Calculated properties

the gas-phase reaction Si(CH3)3(OCH3) + Si(NH2)4 → Si(CH3)3(NH2) + Si(NH2)3(OCH3), second reactant: a molecular model of an amino group; surface modeled: silicon nitride by ωB97M-V//ωB97X-D3(BJ) (remark: not checked against measurements) → heat of reaction ΔH at 298 K 2.9 kJ/mol, reaction Gibbs energy Δ_rG at 100 °C and 1 bar -7.7 kJ/mol, reaction Gibbs energy Δ_rG at 200 °C and 1 bar -10.5 kJ/mol, reaction Gibbs energy Δ_rG at 300 °C and 1 bar -13.3 kJ/mol, reaction Gibbs energy Δ_rG at 400 °C and 1 bar -16.1 kJ/mol